Task: estimate the r2SCAN-D4/SMD//B3LYP-D4 result for the H₃PO₄ pathway for Si–O cleavage of the SiO_xN_y model cluster Si(OSiH₃)₂(NH₂)-OSiH₃ in water (3 additional explicit H₂O, etchant at 1 mol L⁻¹, associative reaction path) (remark: this method missed its lab check).
Answer: ΔG of the reactant complex vs. separated reactants (25 °C) 5.2 kJ mol⁻¹, relative Gibbs energy of TS1 (Si-O bond forming and H transfer, 25 °C, separated reactants taken as zero) 36.4 kJ mol⁻¹, Gibbs free energy of the first intermediate (adduct) relative to the separated reactants at 25 °C -25.7 kJ mol⁻¹, Gibbs energy of the Si–O bond-forming transition state (TS2) at 25 °C measured from the reactants at infinite separation 23.0 kJ mol⁻¹, G_rel of intermediate 2 (adduct, 25 °C, reference: reactants at infinite separation) -0.6 kJ mol⁻¹ and G_rel of the 3rd TS (3 H transfers, T = 25 °C, separated reactants as reference) 12.0 kJ mol⁻¹